At the r2SCAN level, Y4O3N2 [Cmcm, no. 63] shows a density of 5.59 g/cm³, an energy above competing phases of 90 meV/atom and a cohesive energy of 6.77 eV/atom.
According to r2SCAN, Cs3Cu6Ti2ReTe4Se8 [P1, no. 1] has a density of 4.78 g/cm³, an energy above competing phases of 69 meV/atom and a cohesive energy of 3.71 eV/atom.
According to r2SCAN, CsMg4Al8P3Te12 [I-4] has a density of 4.00 g/cm³, an energy above competing phases of 49 meV/atom and a cohesive energy of 3.40 eV/atom.
According to r²SCAN+rVV10, Na2ZnH2Te [Cmc21] has a density of 3.81 g/cm³ and a cohesive energy of 2.35 eV/atom.
According to r2SCAN, MnIr2Be [Fm-3m, no. 225] has a density of 15.09 g/cm³, an energy above competing phases of 62 meV/atom, a cohesive energy of 5.78 eV/atom and a states at Fermi level of 0.50 per eV per atom.
At the r2SCAN level, ScRh3Ge2 [P6mm, no. 183] shows a density of 8.41 g/cm³, an energy above competing phases of 133 meV/atom, a cohesive energy of 5.40 eV/atom and a states at Fermi level of 0.20 per eV per atom.
According to PBEsol, Sr2Ir [I4/mcm] has a density of 7.10 g/cm³, an energy above competing phases of 117 meV/atom and a states at Fermi level of 0.49 per eV per atom.
According to r2SCAN, Na2SrLa2CdTe2O12 [P1, no. 1] has a density of 5.99 g/cm³, an energy above competing phases of -5 meV/atom and a cohesive energy of 4.85 eV/atom.
According to r²SCAN+rVV10, Li2TlMgSbSe4 [R3m] has a density of 5.24 g/cm³, an energy above competing phases of 38 meV/atom and a cohesive energy of 3.27 eV/atom.
According to r2SCAN, Fe3Pt13 [Amm2] has a density of 18.80 g/cm³, an energy above competing phases of 97 meV/atom, a cohesive energy of 5.64 eV/atom and a states at Fermi level of 0.78 per eV per atom.
According to r2SCAN, β-zinc metaphosphate has a density of 3.11 g/cm³, an energy above competing phases of 15 meV/atom and a cohesive energy of 5.01 eV/atom. Experimentally, ZnP2O6 (amorphous) has a density of 2.88 g/cm³ (melt-quenched glass).
According to r2SCAN, Zr5Pd6Sn9 [Pnna, no. 52] has a density of 8.17 g/cm³, an energy above competing phases of 41 meV/atom, a cohesive energy of 4.78 eV/atom and a states at Fermi level of 0.21 per eV per atom.